{"compound": "Cd3Zn5Te8", "space_group": "R3m", "method": "DFT-r2SCAN", "lattice parameter a [Å]": 4.431, "unit-cell parameter c [Å]": 87.50, "density ρ [g/cm^3]": 5.642, "nearest-neighbor distance averaged over all atoms [Å]": 2.687, "min. Te–1NN distance [Å]": 2.642, "maximum distance from Te to its first-shell neighbors [Å]": 2.823}
{"compound": "CrPt4", "space_group": "I4/m", "method": "MACE-MPA-0 (machine-learned potential)", "remark": "not the ground state", "shear modulus (VRH average) [GPa]": 83.97, "polycrystalline Young's modulus (Hill) [GPa]": 224.4, "stiffness matrix element C11 [GPa]": 331.5, "stiffness matrix element C12 [GPa]": 172.0, "stiffness matrix element C13 [GPa]": 188.9, "stiffness matrix element C33 [GPa]": 290.4}
{"compound": "MoFe2Pt3", "space_group": "P4/mmm", "system": "-1.6% biaxial strain in the (001) plane", "method": "PBEsol+DMFT", "computed band gap Eg [eV]": 0.00}
{"compound": "Sc2CF2", "space_group": "R-3m", "method": "rev-vdW-DF2", "B0 [GPa]": 58}